| Compound | System | Functional | Remark | Core-level Hf 4f7/2 binding-energy shift (relative to Hf bonded to 3 N and 5 C in gaseous HfCp(NMe2)3) [eV] |
|---|---|---|---|---|
| monoclinic HfO2(-111) hydroxylated to 2.3 bridged and 2.3 terminal OH groups/nm² | Hf atom (in C7H11HfN; bonded to N and 5 C, and to 4 O of the surface) of the adsorbed product of the step O-H* + O-Hf(C5H5)(NMe2)2* → (O)2Hf(C5H5)(NMe2)* + HNMe2 (earlier: HfCp(NMe2)3 binds at O-H and loses NMe2 as HNMe2), surface concentration Γ = 0.76 nm⁻² | PBEsol ΔSCF on r²SCAN+rVV10 geometries | not checked against measurements; the product may have lower forms; less sure for a transition metal in a compound | 0.37 |